Within r²SCAN, Al2PBi (space group Pmc21) (remark: doubtful) is found to have an electron effective mass of 0.18 m₀.

MgCd2Zn3Te6 (space group P3m1) was studied in HSE06, where its electron effective mass equals 0.12 m₀.